crystal & symmetry & case & method & result \\
\hline
La2PdIrIn4 & Amm2 & - & DFT (PBEsol) & density of states within about 0.2 eV of the Fermi level 0.630 states/eV per atom \\
CsCl-type AlCo & - & shear strain of +3.6% between the [110] and [001] directions & vdW-DF-cx & density of states within about 0.2 eV of the Fermi level 0.493 states/eV per atom; mean Fermi velocity 3.043 10⁵ m/s; energy relative to the unstrained cell 6.885 meV/atom; shear stress 5.415 GPa \\
CuIrZrMg & F$\bar{4}$3m & - & MS2 & density of states within about 0.2 eV of the Fermi level 0.642 states/eV per atom; mean Fermi velocity 4.297 10⁵ m/s \\
Cu$_2$SrBaAs$_2$ & P$\bar{3}$m1 & in the unit cell of BaSrPt$_2$As$_2$ & optB88-vdW & density of states within about 0.2 eV of the Fermi level 0.161 states/eV per atom \\